Simulation summary

Within PET-OMAD-S (machine-learned potential), Ag4Zn2Si2Se3S5 (space group P1) is found to have a V/N of 21.4 Å3/atom. Cs2SnCl4Br2 (space group I4/mmm, #139) was studied in GGA-PBEsol, where its V/N equals 32.3 Å3/atom.